Bi4TeSe2 [C2/m] by PBE+D3 (remark: doubtful: it includes the strain energy of another functional's geometry) -> energy relative to the composition-weighted average of Bi4Te3 and Bi4Se3 in their R-3m forms 15.29 meV per atom